Q: What does r2SCAN ΔSCF give for a random atom in a-In–Ga–Zn–O with cation ratio In:Ga:Zn = 10:1:1 (defect-free) (remark: not checked against measurements; a learned potential made the glass)?
A: The core-level Ga 2p binding-energy shift (relative to its element's mean in the defect-free film, mean over 14 sites) is 0.02 eV, the core-level Ga 2p binding-energy shift (relative to its element's mean in the defect-free film, lowest of 14 sites) is -0.33 eV, the core-level Ga 2p binding-energy shift (relative to its element's mean in the defect-free film, highest of 14 sites) is 0.45 eV, the scatter (1σ) of the core-level Ga 2p binding-energy shift (over 14 sites) is 0.20 eV, the core-level Ga 2p binding-energy shift (relative to its element's mean in the defect-free film, mean over the 9 sites where it's bonded to 4 O) is 0.03 eV and the core-level Ga 2p binding-energy shift (relative to its element's mean in the defect-free film, mean over the 5 sites where it's bonded to 5 O) is 0.00 eV.

Q: What does HSE06 ΔSCF on r2SCAN geometries give for a Ga atom (neighbours O at 1.87, 1.88, 1.90, 2.02 and 2.03 Å; nearest metal In at 3.27 Å) in a-In-Ga-O (cation ratio In:Ga = 2:1) (no defects, quench #5) (remark: not checked against measurements; a learned potential made the glass)?
A: The core-level Ga 2p binding-energy shift (relative to its element's mean in the defect-free film) is 0.11 eV.

Q: What does HSE06 ΔSCF give for a Ga atom (bonded to 1 O at 1.87 Å and 3 N at 1.92 to 2.07 Å; 2.8 Å from the defect's centre; 1.6 Å into the GaN from the interface) at an N vacancy with added 2 H (charge 0; spin moment 1 μB; 0.3 Å into the amorphous SiO2 from the interface) in a stack of SiO2 on (1-100) GaN (remark: atoms' shifts narrowly missed their lab check; one small model of the interface; the mean of any spin-split line; atoms move off their sites; a lower structure may be missing)?
A: The core-level Ga 2p binding-energy shift (relative to the same atom without the defect) is -0.19 eV.

Q: What does LAK ΔSCF on r2SCAN geometries give for a Ga atom (with a share of the trapped electrons; neighbours O at 1.89, 1.89 and 1.91 Å; nearest metal In at 2.58 Å; 3.81 Å from the defect) at an O vacancy holding one H (charge -1; as H on metal; the missing O was bonded to 3 Ga; nearest metals Ga at 1.7 Å, Ga at 1.8 Å, Ga at 2.2 Å, In at 3.2 Å and Ga at 3.4 Å) in a-In-Ga-O (cation ratio In:Ga = 1:5) (remark: not checked against measurements; a learned potential made the glass; metals trap two of the electrons, and in HSE06 such forms are almost never as stable as charge +1; without the cell's charged background, about 0.2 eV higher per unit of positive charge)?
A: The core-level Ga 2p binding-energy shift (relative to its element's mean in the defect-free film) is -1.01 eV.